Simulation summary

According to r2SCAN+rVV10, V substituting for Ni (8-fold site) in Ni5Si3 [P63/mcm] (1 in 20) has a ΔE$_{sub}$ of 0.7 eV.
According to PET-OMat-S (machine-learned potential), substitutional Ni on the Pt site in cubic PtV$_7$ [Im$\bar{3}$m] (1 in 4) has a ΔE$_{sub}$ of 1.3 eV.
At the PET-OMAD-S (machine-learned potential) level, substitutional Si on the Ga site in orthorhombic GaY$_3$O [Cmcm] (1 in 6) shows a ΔE$_{sub}$ of -0.4 eV.
According to hybrid DFT (HSE06), substitutional Ta on the Sc site in hexagonal ScTe [P6$_3$/mmc] (1 in 16) has a ΔE$_{sub}$ of 3.0 eV.
At the DFT (PBEsol) level, substitutional vanadium on the Cr site (12-fold site) in cubic Cr$_{23}$C$_6$ [Fm$\bar{3}$m] (1 in 23) shows a ΔE$_{sub}$ of -0.2 eV.
At the r2SCAN+D3(BJ)+SOC level, substitutional Sr on the Ca site in CaGeO$_3$ perovskite [Pnma] (1 in 8) shows a ΔE$_{sub}$ of 0.4 eV.
According to BEEF-vdW, substitutional Zn on the Pt site in B20 AlPt (1 in 16) (remark: doubtful: it includes the strain energy of another functional's geometry) has a ΔE$_{sub}$ of 1.7 eV.
According to hybrid DFT (HSE06), Pt substituting for Cu in Sc4AgCu2Zn [R-3m] (1 in 8) has a ΔE$_{sub}$ of -2.5 eV.
At the hybrid DFT (HSE06) level, substitutional Zn on the Al site in cubic AlMo [Fd$\bar{3}$m] (1 in 16) shows a ΔE$_{sub}$ of 0.9 eV.
At the hybrid DFT (HSE06) level, substitutional Ce on the Ti site in Ruddlesden-Popper TiSr$_2$O$_4$ [I4/mmm] (1 in 5) (remark: doubtful: it includes the strain energy of another functional's geometry) shows a ΔE$_{sub}$ of 1.4 eV.
According to r2SCAN+D3(BJ), substitutional Se on the S site (4-fold site) in lacunar spinel AlV$_4$S$_8$ [F$\bar{4}$3m] (1 in 16) has a ΔE$_{sub}$ of -1.0 eV.
According to DFT (PBEsol), substitutional Hf on the Ti site (site 2 of 3) in tetragonal AlCu$_2$Ti [P4mm] (1 in 12) has a ΔE$_{sub}$ of 0.1 eV.
According to DFT (r2SCAN), substitutional Se on the As site in tetragonal ZnPdLa$_2$As$_2$O$_2$ [P$\bar{4}$m2] (1 in 8) has a ΔE$_{sub}$ of -1.0 eV.
According to SevenNet-l3i5 (machine-learned potential), substitutional Sn on the As site (next to 3 Ga and 1 In) in monoclinic ordered In$_{0.5}$Ga$_{1.5}$NAs [Pm] (1 in 8) has a ΔE$_{sub}$ of 1.3 eV.
At the hybrid DFT (HSE06) level, C substituting for P in Ba5Bi2P [P-1] (1 in 4) shows a ΔE$_{sub}$ of 4.8 eV.
At the hybrid DFT (HSE06) level, substitutional Fe on the Ge site in β-Ge$_3$N$_4$ [P6$_3$/m] (1 in 18) shows a ΔE$_{sub}$ of 2.2 eV.
At the hybrid DFT (HSE06) level, Al substituting for Pb (next to 3 Se) in PbCdSeTe [P1] (1 in 9) (remark: doubtful: it includes the strain energy of another functional's geometry) shows a ΔE$_{sub}$ of -0.1 eV.
According to DFT (PBEsol), substitutional Fe on the Cu site (next to 7 Cu, 2 Ni and 3 Zn) in triclinic Zn$_4$Cu$_7$Ni [P$\bar{1}$] (1 in 14) has a ΔE$_{sub}$ of 0.5 eV.
At the DFT (r2SCAN) level, substitutional Bi on the Ti site in CsCl-type CoTi (1 in 16) shows a ΔE$_{sub}$ of 1.8 eV.
According to mBEEF, substitutional Si on the Al site (site 1 of 3) in tetragonal Al$_3$Ag$_4$ [I4mm] (1 in 15) (remark: doubtful: it includes the strain energy of another functional's geometry) has a ΔE$_{sub}$ of 0.9 eV.
At the DFT (PBEsol) level, substitutional Sc on the Ti site in tetragonal Pd$_9$TiMg$_2$ [P4/mmm] (1 in 4) shows a ΔE$_{sub}$ of -0.5 eV.
At the MACE-MPA-0 (machine-learned potential) level, As_{S} (site 4 of 4) in Y2MnS4 [Cmc21] (1 in 16) (remark: not the ground state) shows a ΔE$_{sub}$ of 2.2 eV.
At the PET-OMat-S (machine-learned potential) level, Pd substituting for Ir in Y2IrRh [Fm-3m] (1 in 8) shows a ΔE$_{sub}$ of -0.1 eV.
According to DFT (r2SCAN), substitutional Sr on the Ba site in orthorhombic SnBaO$_3$ [Imma] (1 in 6) (remark: doubtful) has a ΔE$_{sub}$ of 0.1 eV.